Computed values

Formula & Space group & Case & Functional & Remark & Result \\
\hline
Y₃Cu₄Si₄ & #71 & relaxed using the r2SCAN functional, a the shortest axis and c the longest & DFT (PBEsol) & - & specific Sharvin conductance, (111) plane 0.302 ×10¹⁵ S/m² \\
interstitially F-doped Σ9 (221)[1-10] STGB in RuAl (structure type CsCl) & - & 3.75 at/nm² of solute & LAK + Landauer transport & the same calculation in r2SCAN missed its lab check on pure metals' clean boundaries; may not be converged & segregation-induced change in GB specific resistance 0.516 fΩ m²; specific resistance (resistance × area) 1.42 fΩ m²; mean reflection coefficient for electrons 66.1 %; specific Landauer conductance (per unit area) 0.4668 ×10¹⁵ S/m² \\
dissociative electron ionisation of an isolated WCl₃(NH₂) molecule giving neutral WCl₂(NH₂), Cl⁺ and 2 outgoing electrons & - & - & r2SCAN-D4//ωB97X-D3(BJ) & not checked against measurements & 0 K thermochemical threshold energy 16.92 eV \\
aqueous cleavage of the Si-B bond of SiH2(OH)-BH3⁻ (a cluster model of boron-doped silicon) by HF & - & 3 additional explicit water molecules, 1 M etchant, direct pathway without adduct formation & DLPNO-CCSD(T)/CBS//B3LYP-D4 plus ωB97M-V/SMD solvation & this method missed its lab check & Gibbs energy of activation at 25 °C taken as the largest increase from the reactants or any preceding minimum 81.5 kJ/mol; log10 of the per-bond transition state theory rate in s⁻¹ at 25 °C in 1 M etchant -1.5 \\
a-SiO₂ surface at a coverage of 4.1 OH/nm² & - & band of the C-C stretch of CH bonded to two C (mixed with the bend of CH bonded to two C; the 2nd highest in wavenumber of 4 such; one mode per cell) at the reacting site after the step O-H* + SiPh(OMe)3 → O-SiPh(OMe)2* + MeOH, 1.5 nm² surface cell & DFT (PBEsol) & not checked against measurements; one small patch, and a learned potential made the glass; the product may have lower forms & out-of-plane IR intensity per cell 0.0 km/mol \\
the gas-phase dissociative ionization e⁻ + SnCl4 → SnCl3⁺ + Cl + 2 e⁻ & - & - & ωB97M-V//ωB97X-D3(BJ) & not checked against measurements & 0 K thermochemical threshold energy 12.23 eV \\
single Al adatom at an Si-substituted B-type step of Al(111), with every second edge atom replaced by Si & - & - & DFT (PBEsol) & the added element's arrangement is assumed & total-energy difference, adatom at the base of the step minus adatom on the terrace -0.687 eV \\
bare Co(0001) & - & O atom (bonded to O, and to 2 Co of the surface) of intact adsorbed O2, coverage 1.19 per nm² & r2SCAN on r2SCAN+rVV10 geometries & at best metastable, as a reacted form is lower & ground-state q_Bader(O) -0.57 e; O Bader charge (core-hole state, incl. hole charge) -0.44 e; local spin moment ms(O) in the ground state 0.16 μB; O local magnetic moment (spin part, with core hole) 0.02 μB; number of electrons gained by the adsorbate on core-hole formation from Bader analysis, which overestimates the charge transfer 0.81 \\